Computed values

Task: estimate the DFT-r2SCAN result for the (112̄0) surface of Na₄CdAs₂ in R3̄m, rhombohedral (5.1 Å thick).
Answer: electron affinity 2.29 eV

Task: estimate the HSE06+D3 result for a two-dimensional crystal of ordered Sr₀.₅Ca₀.₅I₂ in P2/m, monoclinic (2L).
Answer: electron affinity 2.46 eV

Q: What does HSEsol give for Bi2Sb4SeTe8 in Cm?
A: The mean electron mass is 0.13 electron masses.

Task: estimate the DFT-r2SCAN result for the (100) surface of Mn₄RhCo₃ in I4/mmm, tetragonal (8.1 Å thick).
Answer: mean distance to the nearest neighbour 2.478 Å, distance between the film's outermost nuclei 6.339 Å and shortest distance between two atoms 2.442 Å